Relaxed structures from a DFT study of these cases:
- interstitial I in RuSi (Pm-3m); I takes a site of Si and pushes that atom out
- a neutral Ru vacancy in RuSi (Pm-3m)
- I trapped at a vacancy of Ru in RuSi (Pm-3m)
- a neutral Si vacancy in RuSi (Pm-3m)
- I trapped at a vacancy of Si in RuSi (Pm-3m)
- I migration by the interstitial mechanism in RuSi (Pm-3m); at rest I takes a site of Si and pushes that atom out

They can include metastable forms, forms that only their symmetry keeps from distorting, and reference structures, such as a clean host or a free molecule. Many lattices were held, and may come from another functional. Learned potentials proposed many of the starting structures, and made any amorphous part.

A supercell (1 I, 54 Ru and 54 Si atoms), relaxed in r2SCAN:
109
Lattice="8.7551 0 8.7551 0 8.7551 8.7551 0 -8.7551 8.7551" pbc="T T T"
Ru 0.001 -0.009 2.912
Si 1.459 -1.467 4.374
Si 1.459 1.478 4.355
Ru 2.977 0.047 5.775
Ru 0.004 2.931 5.828
Ru 0.008 5.835 5.853
Si 1.459 -4.952 7.152
Si 1.459 -0.793 7.227
Si 4.454 -1.441 7.289
Si 4.391 1.478 7.293
Si 1.459 1.622 7.303
Si 1.459 4.405 7.301
Si 1.459 -2.857 7.618
Ru 0.009 2.925 8.75
Ru 2.909 2.926 8.75
Ru 2.984 0.036 8.786
Ru 5.861 0.002 8.757
Ru 5.793 2.904 8.752
Ru 0.051 5.831 8.764
Ru 2.867 5.832 8.764
Ru 0.003 8.734 8.751
Ru 3.329 -2.914 8.855
I 1.459 -4.284 10.134
Si 1.459 -7.371 10.212
Si 7.333 -1.478 10.212
Si 1.459 -1.375 10.189
Si 7.279 1.427 10.22
Si 1.459 1.48 10.22
Si 4.381 1.484 10.224
Si 1.459 4.382 10.214
Si 4.334 4.392 10.212
Si 1.459 7.283 10.215
Si 4.534 -4.421 10.252
Si 4.471 -1.405 10.263
Ru 2.961 -5.867 11.693
Ru 3.005 -2.869 11.74
Ru 5.883 -2.919 11.69
Ru 2.922 0.014 11.67
Ru 5.851 -0.001 11.684
Ru 0.004 2.923 11.657
Ru 2.913 2.924 11.657
Ru 5.813 2.913 11.678
Ru 8.712 2.888 11.693
Ru 0.017 5.836 11.682
Ru 2.901 5.836 11.682
Ru 5.79 5.836 11.69
Ru 2.917 8.746 11.667
Si 4.397 -7.262 13.109
Si 4.39 -4.367 13.146
Si 7.296 -4.382 13.122
Si 1.459 -1.476 13.122
Si 7.297 -1.467 13.132
Si 1.459 1.432 13.1
Si 4.389 1.414 13.104
Si 7.276 1.493 13.109
Si 1.459 4.374 13.119
Si 4.377 4.374 13.122
Si 7.283 4.388 13.146
Si 4.376 7.288 13.132
Si 1.459 -4.351 13.184
Si 4.388 -1.456 13.151
Ru 8.661 -2.933 14.546
Ru 8.696 0.047 14.53
Ru 2.974 2.861 14.515
Ru 3.012 5.823 14.546
Ru 2.914 -5.824 14.583
Ru 5.818 -5.845 14.583
Ru 2.91 -2.92 14.608
Ru 5.803 -2.924 14.591
Ru 0.002 -0.02 14.582
Ru 2.916 -0.02 14.581
Ru 5.826 -0.007 14.587
Ru 5.855 2.91 14.583
Ru 5.87 5.831 14.591
Si 7.269 -7.332 16.032
Si 7.205 -4.402 16.03
Si 7.219 -1.441 16.044
Si 4.404 1.423 16.032
Si 7.282 1.478 16.048
Si 4.468 4.353 16.03
Si 4.343 -4.373 16.056
Si 1.459 -1.487 16.053
Si 4.348 -1.468 16.053
Si 1.459 1.324 16.057
Si 7.33 4.382 16.056
Si 7.325 7.287 16.053
Ru 8.646 -5.914 17.461
Ru 5.665 -2.92 17.503
Ru 2.915 -0.021 17.506
Ru 5.812 0.002 17.512
Ru 8.689 0.036 17.541
Ru 3.027 2.841 17.461
Ru 5.88 2.904 17.507
Ru 6.008 5.835 17.503
Ru 8.343 -2.914 17.61
Si 7.139 -4.421 19.007
Si 4.34 -1.477 18.967
Si 7.202 -1.405 19.018
Si 4.395 1.427 18.975
Si 7.292 1.484 18.98
Si 7.339 4.392 18.967
Ru 5.822 -0.001 20.439
Ru 8.751 0.014 20.425
Ru 5.86 2.913 20.433
Ru 8.668 -2.869 20.495
Si 7.284 -1.456 21.906
Si 7.284 1.414 21.86
Ru 5.847 -0.007 23.343
Ru 8.7 2.861 23.27

A supercell (1 I, 54 Ru and 54 Si atoms), relaxed in r2SCAN:
109
Lattice="8.7551 0 8.7551 0 8.7551 8.7551 0 -8.7551 8.7551" pbc="T T T"
Ru 0.015 -2.913 2.953
Si 1.459 -1.401 4.393
Si 1.459 1.339 4.496
Ru 3.313 0.026 5.741
Ru 0.012 5.824 5.854
Si 1.459 -0.506 6.768
Si 1.459 -4.599 7.125
Si 4.519 -1.46 7.292
Si 4.452 1.474 7.3
Si 1.459 4.406 7.296
Si 1.459 1.712 7.359
Si 1.458 -2.343 7.81
Ru 2.984 -0.002 8.734
Ru 3.327 -2.947 8.83
Ru 5.881 0.006 8.765
Ru 2.922 2.926 8.764
Ru 5.804 2.907 8.755
Ru 0.057 5.835 8.776
Ru 2.86 5.835 8.777
I 1.459 -4.285 10.123
Si 1.459 -7.372 10.239
Si 7.338 -1.467 10.217
Si 4.461 -1.409 10.238
Si 1.459 -1.347 10.24
Si 7.287 1.443 10.214
Si 1.459 1.462 10.2
Si 4.359 1.454 10.194
Si 1.459 4.388 10.229
Si 4.331 4.405 10.226
Si 1.459 7.305 10.233
Si 4.519 -4.447 10.272
Ru 0.003 0.022 11.649
Ru 2.916 0.023 11.649
Ru 2.958 -5.866 11.697
Ru 2.992 -2.862 11.73
Ru 5.869 -2.923 11.682
Ru 5.825 0 11.674
Ru 8.735 -0.007 11.663
Ru 0.006 2.927 11.662
Ru 2.911 2.927 11.662
Ru 5.797 2.913 11.674
Ru 8.716 2.889 11.698
Ru 2.903 5.843 11.708
Ru 5.804 5.832 11.682
Si 4.453 -7.23 13.071
Si 4.388 -4.376 13.142
Si 7.316 -4.366 13.142
Si 1.459 -1.472 13.133
Si 7.225 -1.503 13.106
Si 4.355 -1.442 13.149
Si 4.349 1.436 13.122
Si 1.459 1.457 13.113
Si 7.22 1.524 13.071
Si 1.459 4.397 13.132
Si 4.357 4.39 13.142
Si 7.285 4.379 13.142
Si 4.447 7.252 13.106
Si 1.459 -4.389 13.194
Ru 8.36 0.025 14.495
Ru 2.933 2.904 14.549
Ru 2.938 -5.845 14.588
Ru 5.845 -5.835 14.584
Ru 2.905 -2.931 14.609
Ru 5.791 -2.931 14.584
Ru 8.69 -2.917 14.611
Ru 0.058 -0.006 14.575
Ru 2.86 -0.006 14.575
Ru 5.651 -0.008 14.603
Ru 5.828 2.92 14.584
Ru 8.735 2.91 14.587
Ru 2.982 5.839 14.612
Ru 5.882 5.825 14.584
Si 7.315 -7.314 16.032
Si 7.206 -4.396 16.023
Si 7.154 -1.46 16.047
Si 4.358 1.441 16.032
Si 4.466 4.359 16.023
Si 4.343 -4.376 16.059
Si 1.459 -1.463 16.055
Si 4.315 -1.461 16.054
Si 1.459 1.42 16.052
Si 7.222 1.474 16.055
Si 7.33 4.379 16.059
Si 7.358 7.295 16.054
Ru 8.682 -5.886 17.446
Ru 2.991 2.869 17.446
Ru 5.652 -2.915 17.503
Ru 0.012 -0.007 17.507
Ru 2.906 -0.007 17.507
Ru 5.793 0.006 17.52
Ru 8.69 -0.003 17.488
Ru 5.869 2.907 17.51
Ru 8.751 2.926 17.519
Ru 6.021 5.841 17.503
Ru 8.346 -2.947 17.585
Si 7.314 1.454 18.949
Si 7.154 -4.447 19.027
Si 4.336 -1.467 18.973
Si 7.212 -1.409 18.993
Si 4.386 1.443 18.97
Si 7.341 4.405 18.981
Ru 2.939 -0.007 20.419
Ru 5.848 0 20.429
Ru 5.876 2.913 20.429
Ru 8.681 -2.862 20.486
Si 7.318 -1.442 21.904
Si 7.325 1.436 21.877
Ru 8.741 2.903 23.304
Ru 6.022 -0.008 23.358

A supercell (1 I, 53 Ru and 54 Si atoms), relaxed in r2SCAN:
108
Lattice="8.7551 0 8.7551 0 8.7551 8.7551 0 -8.7551 8.7551" pbc="T T T"
Ru 0.001 -2.932 2.933
Ru 2.932 0 2.933
Ru 0.001 2.932 2.933
Ru 0.001 0.001 2.955
Si 1.454 -1.453 4.393
Si 1.454 1.454 4.392
Ru 0 -5.824 5.822
Ru 0 -2.916 5.837
Ru 2.917 -2.916 5.84
Ru 2.917 0 5.837
Ru 5.825 0 5.824
Ru 0.001 2.917 5.838
Ru 2.917 2.916 5.839
Ru 0.001 0.001 5.852
Si 1.454 -4.361 7.302
Si 1.459 -1.458 7.298
Si 4.361 -1.453 7.302
Si 1.459 1.459 7.298
Si 4.361 1.454 7.301
Si 1.455 4.361 7.302
Ru 2.931 -5.824 8.756
Ru 0.001 -2.905 8.755
Ru 2.918 -2.917 8.755
Ru 5.824 -2.931 8.755
Ru 0.001 0.001 8.756
Ru 2.906 -0.001 8.755
Ru 5.811 0.001 8.757
Ru 0 2.907 8.755
Ru 2.917 2.915 8.756
Ru 5.824 2.931 8.756
Ru 0.002 5.813 8.753
Ru 2.933 5.822 8.755
Si 1.454 -4.36 10.209
Si 4.378 -4.378 10.214
Si 1.458 -1.458 10.212
Si 4.361 -1.454 10.209
Si 1.459 1.458 10.212
Si 4.361 1.454 10.209
Si 1.454 4.361 10.209
Si 4.378 4.378 10.214
Si 1.577 -7.179 10.329
Si 7.175 -1.579 10.333
Si 7.179 1.578 10.329
Si 1.581 7.178 10.33
Ru 2.941 -5.814 11.696
Ru 0.001 -2.917 11.672
Ru 2.917 -2.916 11.671
Ru 5.814 -2.942 11.697
Ru 0.001 0 11.659
Ru 2.917 0 11.672
Ru 5.824 -0.001 11.689
Ru 0.001 2.916 11.673
Ru 2.916 2.916 11.671
Ru 5.815 2.941 11.696
Ru 2.941 5.814 11.697
Si 4.378 -7.294 13.133
Si 1.461 -4.377 13.132
Si 4.378 -4.378 13.133
Si 7.295 -4.377 13.133
Si 1.454 -1.453 13.118
Si 4.378 -1.46 13.133
Si 7.303 -1.452 13.148
Si 1.454 1.453 13.118
Si 4.378 1.461 13.133
Si 7.302 1.454 13.147
Si 1.461 4.378 13.133
Si 4.378 4.377 13.133
Si 7.295 4.378 13.132
Si 4.378 7.295 13.133
Ru 5.815 -5.814 14.57
Ru 0 -2.931 14.577
Ru 2.942 -2.941 14.569
Ru 5.84 -2.916 14.594
Ru 0.001 0.001 14.554
Ru 2.932 0 14.577
Ru 5.839 0 14.593
Ru 2.941 2.94 14.57
Ru 5.839 2.917 14.595
Ru 5.815 5.814 14.569
Si 7.178 -7.176 15.937
Si 1.581 -1.577 15.936
Si 1.577 1.576 15.936
Si 7.176 7.177 15.933
Si 4.378 -4.377 16.052
Si 7.302 -4.36 16.056
Si 4.396 -1.453 16.057
Si 7.298 -1.457 16.054
Si 4.395 1.454 16.057
Si 7.298 1.459 16.054
Si 4.378 4.378 16.052
Si 7.302 4.361 16.056
Ru 8.753 -5.811 17.51
Ru 5.839 -2.917 17.51
Ru 2.946 -0.003 17.509
Ru 5.851 0.001 17.511
Ru 5.838 2.917 17.51
I 8.75 8.748 17.51
Si 7.302 -4.36 18.964
Si 4.395 -1.453 18.964
Si 7.298 -1.458 18.967
Si 4.395 1.453 18.963
Si 7.298 1.458 18.967
Si 7.303 4.362 18.964
Ru 5.839 -2.916 20.426
Ru 5.839 0 20.428
Ru 5.84 2.916 20.426
Si 7.302 -1.453 21.873
Si 7.301 1.454 21.872

A supercell (1 I, 54 Ru and 53 Si atoms), relaxed in r2SCAN:
108
Lattice="8.7551 0 8.7551 0 8.7551 8.7551 0 -8.7551 8.7551" pbc="T T T"
Si 1.46 -1.558 4.378
I 1.459 1.458 4.378
Ru 2.962 -0.043 5.878
Si 1.46 -4.382 7.291
Si 1.46 -1.478 7.315
Si 4.391 -1.471 7.309
Si 4.397 1.459 7.315
Si 1.46 4.397 7.316
Si 1.46 1.46 7.396
Ru 2.92 -2.918 8.756
Ru 5.837 -2.917 8.754
Ru 2.922 -0.002 8.766
Ru 5.838 -0.001 8.756
Ru 2.921 2.921 8.766
Ru 2.92 5.837 8.756
Si 1.46 -7.296 10.116
Si 1.46 -4.358 10.196
Si 4.39 -4.365 10.202
Si 1.46 -1.454 10.22
Si 4.378 -1.458 10.217
Si 7.284 -1.471 10.202
Si 1.46 1.459 10.229
Si 4.374 1.459 10.22
Si 7.277 1.46 10.196
Si 1.46 4.373 10.22
Si 4.378 4.377 10.217
Si 1.46 7.277 10.196
Ru 2.961 -5.795 11.634
Ru 8.714 -0.042 11.634
Ru 2.921 -2.907 11.671
Ru 5.837 -2.918 11.671
Ru 0.003 0.002 11.676
Ru 2.917 0.002 11.676
Ru 5.827 -0.002 11.671
Ru 0.003 2.916 11.676
Ru 2.917 2.916 11.676
Ru 5.827 2.921 11.671
Ru 2.921 5.825 11.671
Si 4.477 -7.296 13.133
Si 4.397 -4.359 13.133
Si 7.302 -4.383 13.133
Si 1.46 -4.279 13.133
Si 4.373 -1.454 13.133
Si 7.278 -1.478 13.133
Si 1.46 -1.446 13.133
Si 1.46 1.459 13.133
Si 4.365 1.459 13.133
Si 7.198 1.46 13.133
Si 1.46 4.364 13.133
Si 4.373 4.372 13.133
Si 7.279 4.396 13.133
Si 4.397 7.277 13.133
Ru 2.962 -5.795 14.633
Ru 5.849 -5.835 14.595
Ru 2.922 -2.907 14.596
Ru 5.838 -2.919 14.594
Ru 8.754 -2.93 14.595
Ru 0.003 0.002 14.591
Ru 2.917 0.002 14.591
Ru 5.827 -0.002 14.596
Ru 8.714 -0.043 14.633
Ru 0.004 2.916 14.591
Ru 2.918 2.915 14.591
Ru 5.827 2.921 14.596
Ru 8.714 2.96 14.633
Ru 2.922 5.825 14.596
Ru 5.838 5.836 14.594
Si 7.302 -7.296 16.046
Si 7.298 -4.378 16.049
Si 1.46 -1.454 16.046
Si 4.378 -1.458 16.049
Si 1.46 1.459 16.038
Si 4.374 1.459 16.046
Si 4.378 4.377 16.049
Si 7.298 7.297 16.049
Si 4.39 -4.365 16.064
Si 7.284 -1.472 16.064
Si 7.277 1.459 16.071
Si 7.285 4.39 16.064
Ru 5.837 -5.834 17.51
Ru 8.753 -5.834 17.501
Ru 5.837 -2.917 17.509
Ru 8.754 -2.918 17.51
Ru 2.922 -0.002 17.501
Ru 5.837 -0.001 17.511
Ru 8.753 -0.002 17.521
Ru 2.921 2.921 17.501
Ru 5.837 2.921 17.511
Ru 8.753 2.921 17.521
Ru 8.754 5.837 17.51
Si 7.285 -4.365 18.957
Si 4.391 -1.472 18.957
Si 7.297 -1.458 18.972
Si 4.398 1.459 18.951
Si 7.302 1.459 18.976
Si 7.297 4.377 18.972
Ru 8.714 -5.795 20.389
Ru 5.837 -2.919 20.426
Ru 8.754 -2.907 20.426
Ru 2.962 -0.043 20.389
Ru 5.849 -0.002 20.426
Ru 5.849 2.921 20.426
Ru 8.754 5.826 20.426
Si 7.302 -1.454 21.888
Si 7.31 1.459 21.889
Ru 8.754 -2.908 23.351
Ru 5.849 -0.002 23.351
Ru 8.754 -0.002 26.256
